Calculated properties

Crystal & Symmetry & System & Functional & Calculated bandgap [eV] \\
\hline
NaAgSe & P6_3/mmc, #194 & - & HSE06 & 0.65 \\
SrInSn4 & C2/m, #12 & - & LDA & 0.00 \\
La2LiZnSi2 & P-6m2, #187 & - & HSE06 & 0.00 \\
PoSe2 & C2/m & - & SG4 & 0.58 \\
Rb2TlI3 & Immm, #71 & (001) plane strained biaxially by +1.5% & TASK & 5.09 \\
Pt2GeSi & Cm, #8 & with the lattice vectors of Sn2GeSi & LDA & 0.00 \\
PtSn3S8 & R-3m, #166 & - & HSE06 & 1.85 \\
In2Ga2Se2STe & Cm, #8 & - & HSE06+D3(BJ) & 1.26 \\